AlInO3 (R3c, no. 161) / LDA / theoretical density: 6.364 g cm⁻³ / mean nearest-neighbour (NN) spacing: 1.917 angstrom / unit-cell edge length a: 5.100 angstrom / cell parameter along the c axis: 13.19 angstrom / average nearest-neighbor distance around In (CN = 6): 2.170 angstrom
RbKPtCl6 (F-43m, no. 216) / PBEsol / theoretical density: 3.757 g cm⁻³ / mean nearest-neighbour (NN) spacing: 2.573 angstrom / unit-cell edge length a: 9.800 angstrom / average nearest-neighbor distance around K (CN = 12): 3.467 angstrom / average nearest-neighbor distance around Rb (CN = 12): 3.467 angstrom